monoclinic BaCa4Te5 (C2/m, #12), neutral calcium-site vacancy (site 2 of 2), 30 atoms per supercell, pure elements as reference by GGA-PBEsol (remark: doubtful) => E_f 5.44 eV
monoclinic WTi7Si5Ge3 (Pm, #6), neutral titanium-site vacancy (site 3 of 7), 32 atoms per supercell, pure elements as reference by GGA-PBEsol => E_f 2.11 eV